Calculated properties

[HSE06 on r2SCAN geometries] gallium(III) arsenide (GaAs) (space group F-43m, no. 216), interstitial F at the Ga core of the 30° Shockley partial, Burgers vector 1/6⟨112⟩, line along ⟨110⟩, glide plane (111), core structure: glide set, with its core atoms paired along the line, one defect per 16.0 Å of line (remark: the same calculation in r2SCAN missed its lab check in Si; includes the potential of a charged line, which depends on the cell): Eb to the dislocation (Eb > 0 attractive), EF − E_VBM = 0.42 eV = 2.27 eV, Eb to the dislocation (Eb > 0 attractive), EF − E_VBM = 1.27 eV = 0.57 eV
[r2SCAN] selenium at the Σ9 (114)[1-10] symmetric tilt grain boundary in bcc molybdenum, 1 solute atom per 0.84 nm² (remark: only its sign was checked against measurements): Rice-Wang strengthening energy per solute atom (positive = strengthening, negative = embrittling), solute left at its as-cleaved site = -2.73 eV, ΔW_sep per unit area, no solute redistribution after cleavage = -0.52 J m⁻²
[LDA on r2SCAN+rVV10 geometries] a free-standing (001) film of 6 cation layers cut from monoclinic (P21/c) Hf0.5Zr0.5O2, Hf and Zr in alternate planes, 2×1 cell, bare, doped with 2 N for O and 1 O vacancy per 53 Å² cell, dopants in the second cation layer at the face with the lower vacuum level before doping (remark: not checked against measurements): reaction energy for N doping by NH3 with H2O given off = 3.127 eV per N, doping-induced change in the vacuum-level step (face with the higher undoped vacuum level minus face with the lower) = -0.13 eV
[HSE06 on r2SCAN geometries] Sb-site-doped InSb (F-43m) with 4.5×10²⁰ Bi atoms per cm³ (3.12% of that sublattice), without spin-orbit coupling, r2SCAN+rVV10 cell size and shape kept as before doping, periodically spaced neutral dopants (remark: not checked against measurements): host-band free-carrier count per dopant = 0.00, computed Eg (undoped host) = 0.317 eV, energy separation of filled and empty bands in the doped crystal at the calculated k-points = 0.274 eV
[r2SCAN + one-dimensional multiphonon theory with HSE06 coupling] ferroelectric orthorhombic hafnia, tungsten substituting for hafnium, total spin moment of 0 μB in the +2 charge state and 1 μB in the +1 charge state (remark: other routes probably dominate; such values missed their lab check badly, and real capture can be far faster): electron capture cross section by direct multiphonon emission at 300 K for the defect in charge state +2 = 1.9e-21 cm², direct multiphonon hole capture cross-section at 300 K, charge state +1 = 1.4e-23 cm²
[ωB97M-V/SMD//B3LYP-D4] intermediate in the aqueous cleavage of the Ge-Ge bond of GeH3-GeH3 (a cluster model of germanium) by water (helped by H3PO4), 3 further explicit waters, etchant at 1 mol/L, direct path with no adduct; at this point: with the bond broken and a new group on the center: central Ge atomic charge (IAO) = 0.83 e, IAO atomic charge on the departing Ge atom = -0.28 e, bond order (Wiberg) of the new Ge–O linkage = 0.67
[binary-encounter-Bethe (BEB) theory on Hartree-Fock orbitals with an ωB97M-V threshold] gaseous CrO2(NMe2)2, name: bis(dimethylamido)dioxochromium (remark: not checked against measurements; its ionization threshold is unsure): electron-impact TICS at 50 eV = 18.0 Å², electron-impact TICS at 70 eV = 19.8 Å², electron-impact TICS at 100 eV = 19.9 Å², electron-impact TICS at 200 eV = 16.6 Å², electron-impact TICS at 500 eV = 10.1 Å², electron-impact TICS at 1000 eV = 6.24 Å²
[DD-PBE0 on HSE06 geometries] hexagonal boron nitride, complex of magnesium substituting for boron and an interstitial hydrogen atom, at the measured lattice, charge +1, spin 1/2, about C1 symmetry, nucleus: Mg with 4 N at 1.96 to 2.12 Å and 1 H at 2.12 Å, part of the defect, 2.0 Å from the atom with the most spin (remark: the isotropic part lacks core polarization): A_iso(²⁵Mg) = 8.37 MHz, anisotropic ²⁵Mg hyperfine coupling constant b (A∥ = a + 2b) = -0.59 MHz
[collision theory for hard spheres 5 Å across] vapour-phase ligand metathesis Cu[MeC(NiPr)2] + AlI3 → CuI + Al[MeC(NiPr)2]I2, iPr-amd: N,N'-diisopropylacetamidinate (remark: not checked against measurements; no saddle was found, and the real rate may be far lower; one step's saddle wasn't found in DFT; the pair may be trapped as a complex): upper bound on log10(k∞/cm³ molecule⁻¹ s⁻¹) at 100 °C = -9.7, upper bound on log10(k∞/cm³ molecule⁻¹ s⁻¹) at 200 °C = -9.7, upper bound on log10(k∞/cm³ molecule⁻¹ s⁻¹) at 300 °C = -9.6, upper bound on log10(k∞/cm³ molecule⁻¹ s⁻¹) at 400 °C = -9.6
[PBEsol + non-self-consistent spin-orbit coupling on rescaled r2SCAN geometries] tantalum disilicide (TaSi2) (space group P6222, no. 180), free-standing 0.87 nm thick (0001) film, 4-atomic-layer film with current flowing along [11-20] at 300 K (remark: not checked against measurements): ballistic conductance normalised to width = 6.04 G₀/nm, area-specific ballistic conductance G_bal/A = 0.537 ×10¹⁵ S/m², ballistic conductance per area normalized to the bulk value = 1.44, conductivity relative to bulk at the same constant relaxation time = 1.17
[r2SCAN on r2SCAN+rVV10 geometries] H–Ge(100)(2×1) with one Ge–H bond per dimer atom, surface Ge atom (bonded to 3 Ge, and to Zr of the adsorbate; 0.2 Å above the adsorbate-free surface's top heavy atom) beside the adsorbed product of the step Ge-H* + Zr(NMe2)4 → Ge-Zr(NMe2)3* + HNMe2, areal coverage of 0.78 per square nanometer (remark: the product may have lower forms): net Bader charge of the germanium atom in the ground state = -0.32 e, Bader charge of Ge with the core hole (hole charge included) = -0.56 e
[r2SCAN+rVV10//rev-vdW-DF2] the reaction HI* → H* + I* on Ni/Si-terminated NiSi(111) precovered with 6.0 I per nm², 1.16 nm² cell (remark: the same calculation in rev-vdW-DF2 missed its lab check on clean surfaces' barriers; the surface itself rearranges; the layer rearranges into a higher form than its reference, and a lower one may exist): reverse activation barrier from the separately adsorbed products = 1.18 eV